Calculated properties

Crystal, Symmetry, System, Functional, Remark, Result
HfTiZnGa, I-4m2, "(100) surface, 4.1 Å film", LDA, -, calculated VBM–CBM gap 0.00 eV
MgCuInTe3, Cm, -, r2SCAN0, -, calculated maximum gap around the Fermi energy 2.347 eV; calculated highest occupied to lowest unoccupied eigenvalue gap 2.347 eV
Rb2NbCl6, Fm-3m, "S atom occupying a Cl lattice site, 1 in 24", r²SCAN, -, lattice parameter a 10.09 Å; avg. dopant–NN distance 2.191 Å; ΔV/V (per-atom volumes) 0.410 %
beta-RbCrCl3(100) surface, -, 6.0 Å film, HISS, not the ground state; doubtful: it includes the strain energy of another functional's geometry, γ_surf 0.11 J m-2
Ni2Se3, R-3c, "neutral Se interstitial, 30-atom cell", TASK, -, "near-Fermi-level density of states (DOS, window half-width ≈ 0.4 eV) 0.583 states/eV per atom"
K2MnF5, P4/mmm, -, CHGNet 0.3.0 (machine-learned potential), not the ground state, mean atomic volume 18.5 Å^3/atom
Ra2SrPo3(10-10) surface, P-3m1, 4.4 Å film, r²SCAN, -, γ_surf 0.61 J m-2
InGa2N2As(100) surface, Imm2, 5.2 Å film, r²SCAN, -, calculated VBM–CBM gap 0.00 eV
Ti3TaIn2C2, P3m1, "Zr atom occupying a Ta lattice site, 1 in 4", PET-MAD-S 1.6 (machine-learned potential), -, ΔE_sub -0.49 eV
Ta3WC3, R3m, "neutral O interstitial, 28-atom cell", HSE06, -, "near-Fermi-level density of states (DOS, window half-width ≈ 0.4 eV) 0.286 states/eV per atom"
SrCa3Rh, P-1, "neutral missing Rh atom, 30-atom cell", r²SCAN, -, "near-Fermi-level density of states (DOS, window half-width ≈ 0.4 eV) 0.739 states/eV per atom"
Cu2HfS2Se(001) surface, C2/m, 19.9 Å film, HSE06, -, ⟨d_NN⟩ 2.346 Å; z_max − z_min of the slab's atomic positions 19.09 Å; closest atom–atom distance 2.279 Å
Hf3IrAu2Al3, P-62m, -, r2SCAN+SOC, doubtful: it includes the strain energy of another functional's geometry, formation energy per atom -0.85 eV per atom
RuNiSi, P3m1, -, MACE-MPA-0 (machine-learned potential), -, elastic stiffness c44 52.89 GPa; Voigt-Reuss-Hill Poisson ratio ν_VRH 0.422
TiPdNiGa, F-43m, "neutral Ni on the Ti site, 32-atom cell, from the pure elements", r²SCAN, -, E_f 1.58 eV
CsCl-type LaTl(110) surface, Pm-3m, 8.3 Å film, PET-OMAD-S (machine-learned potential), -, γ_surf 0.61 J m-2
CaSc4Zn5(101) surface, P4/mmm, 13.2 Å film, r²SCAN, -, γ_surf 1.48 J m-2
Fe5PtPd4, P4/mmm, -, HSEsol, -, "near-Fermi-level density of states (DOS, window half-width ≈ 0.4 eV) 0.435 states/eV per atom; spin polarisation of the electronic states near the Fermi level -56.31 %; highest spin magnetic moment among all atomic sites 3.492 Bohr magnetons"
MoIr6Rh, P-6m2, "neutral Rh on the Ir site (site 1 of 2), 24-atom cell", HSE12s, -, "near-Fermi-level density of states (DOS, window half-width ≈ 0.4 eV) 0.820 states/eV per atom"
Ca5Ag4Zn, P4/mmm, -, MACE-MPA-0 (machine-learned potential), -, softest optical mode frequency at q = 0 (negative if unstable) 37.15 cm⁻¹
YIn2GaAl3N7, Cm, -, r²SCAN, -, mean atomic volume 12.9 Å^3/atom
Sr2Pt2Al3, C2/m, -, r²SCAN, -, mean atomic volume 22.2 Å^3/atom
CuIrS2(11-20) surface, R-3m, 10.7 Å film, optB86b-vdW, -, EA 5.13 eV
Mg2GeO4(010) surface, Pbam, 9.0 Å film, MS-PBEl, -, EA 2.92 eV